{"formula": "bare anatase TiO2(101) after chlorine-for-oxygen substitution (5.2 O nm⁻² replaced, Cl:O exchange ratio 2:1)", "case": "in-plane supercell area: 1.16 nm2", "xc": "r²SCAN+rVV10", "remark": "from a provisional projection", "mean Cl-Ti ICOHP for added chlorine bonded to 1 Ti [eV]": -4.74, "mean chlorine–titanium bond order (ICOBI) for added chlorine bound to 1 Ti": 1.04}